Computed values

| Crystal | Space group | Case | Functional | Remark | Computed VBM–CBM gap [eV] |
|---|---|---|---|---|---|
| Cd6S5Se | P-3m1 | - | HSE06 | - | 0.71 |
| YRhH6 | R-3m | - | HSE06 | - | 1.91 |
| Au2InAlS2Se2 | C2 | - | HSE06 | - | 2.35 |
| Zr3ZnPtNiAl3 | P-6 | - | HSEsol+SOC | - | 0.00 |
| Cu2ZnSnSeTe3 | Cm | - | HSE06 | doubtful | 0.57 |
| ScAlWO6 | P-31c | - | BEEF-vdW | - | 2.84 |
| LaNb2Ru3 | P4/mmm | +2.4% biaxial strain in the (100) plane, other dimensions held | HSE06 | - | 0.00 |
| InAl7As5Bi3 | R3m | - | PBEsol | - | 0.00 |
| Fr2Rb4I5Br | C2/m | - | HSE06 | - | 4.65 |
| Ga4AlP4Sb | Imm2 | (001) in-plane biaxial strain of -1% | B1WC | - | 1.38 |
| Be2SnGeAs4 | I-4 | -1% biaxial strain in the (001) plane | RS-DDH | - | 1.13 |
| quaternary Heusler MnCoNiSn | - | - | PBEsol+DMFT | - | 0.00 |